{"formula": "hydroxylated (-111) face of monoclinic-phase HfO2 with singly coordinated OH at 2.3 nm⁻² and bridging OH at 2.3 nm⁻²", "case": "band of the bend of OH bonded to two Hf (the lower in wavenumber of 2 such; 2 modes per cell) at the reacting site before the step O-H* + WF6 → O-WF5* + HF, 1.3 nm² cell", "xc": "rev-vdW-DF2", "remark": "such values missed their lab check in r2SCAN+rVV10", "intensity-weighted average harmonic wavenumber [cm^-1]": 939}
{"formula": "clean (111) surface of rhodium", "case": "Cl atom (bonded to Hf) of intact adsorbed HfCl4, coverage 1.01 per nm²", "xc": "r²SCAN on r²SCAN+rVV10 geometries", "ground-state QTAIM charge of Cl [e]": -0.62, "Q_Bader of Cl (final state, incl. core-hole charge) [e]": 0.04, "number of electrons gained by the adsorbate on core-hole formation from Bader analysis, which overestimates the charge transfer": 0.62}